Calculated properties

In2SnTe (I-42d); M06-SX; calculated minimum direct band gap: 0.378 eV
SrCa3Ag6Al2 (R3m, No. 160); N12; ΔHf: -0.22 eV atom⁻¹